First-principles data

- In$_4$AlP$_3$As$_2$ [R3m, No. 160], biaxially strained by -1.6% in the (0001) plane: GFN1-xTB (tight binding) V/N 25.1 A^3/atom